According to DFT-r2SCAN, Sc2Mg3Al3 (space group P-6m2, #187) has a Sc 3d contribution to N(E_F) in states per eV per Sc atom of 1.05 and an Al 3p contribution to N(E_F) in states per eV per Al atom of 0.33.

At the DFT-r2SCAN level, Li3Pu2ZrS6 (space group C2/m) shows a Pu 6d contribution to N(E_F) in states per eV per Pu atom of 0.17, a Pu 5f contribution to N(E_F) in states per eV per Pu atom of 1.69, a Zr 4d contribution to N(E_F) in states per eV per Zr atom of 0.73 and a S 3p contribution to N(E_F) in states per eV per S atom of 0.036.

At the DFT-r2SCAN level, Hf3Mo3AsP2 (space group P-62m, #189) shows a Hf 5d contribution to N(E_F) in states per eV per Hf atom of 0.23, a Mo 4d contribution to N(E_F) in states per eV per Mo atom of 0.73, an As 4s contribution to N(E_F) in states per eV per As atom of 0.017, an As 4p contribution to N(E_F) in states per eV per As atom of 0.050 and a P 3p contribution to N(E_F) in states per eV per P atom of 0.096.

According to DFT-r2SCAN, Sr2LaAl2O7 (space group I4/mmm, #139) has a Sr 4d contribution to N(E_F) in states per eV per Sr atom of 0.043, a La 5d contribution to N(E_F) in states per eV per La atom of 0.046, a La 4f contribution to N(E_F) in states per eV per La atom of 0.043, an Al 3p contribution to N(E_F) in states per eV per Al atom of 0.005 and an O 2p contribution to N(E_F) in states per eV per O atom of 0.74.

According to r²SCAN+rVV10, Cs2InBi2 (space group C2/m, #12) has an In 5s contribution to N(E_F) in states per eV per In atom of 0.085, an In 5p contribution to N(E_F) in states per eV per In atom of 0.17, a Bi 6s contribution to N(E_F) in states per eV per Bi atom of 0.015 and a Bi 6p contribution to N(E_F) in states per eV per Bi atom of 0.54.

At the DFT-r2SCAN level, Sc6Ni16Al7 (space group Fm-3m, #225) shows a Sc 3d contribution to N(E_F) in states per eV per Sc atom of 0.80, a Ni 3d contribution to N(E_F) in states per eV per Ni atom of 0.65 and an Al 3p contribution to N(E_F) in states per eV per Al atom of 0.51.

According to DFT-r2SCAN, Y5Rh2Au2 (space group Cmce) has an Y 4d contribution to N(E_F) in states per eV per Y atom of 0.87, a Rh 4d contribution to N(E_F) in states per eV per Rh atom of 0.24 and an Au 5d contribution to N(E_F) in states per eV per Au atom of 0.076.

At the DFT-r2SCAN level, Sr2Ni3ZnGe4 (space group P-4m2) shows a Sr 4d contribution to N(E_F) in states per eV per Sr atom of 0.37, a Ni 3d contribution to N(E_F) in states per eV per Ni atom of 0.55, a Zn 3d contribution to N(E_F) in states per eV per Zn atom of 0.017, a Ge 4s contribution to N(E_F) in states per eV per Ge atom of 0.030 and a Ge 4p contribution to N(E_F) in states per eV per Ge atom of 0.42.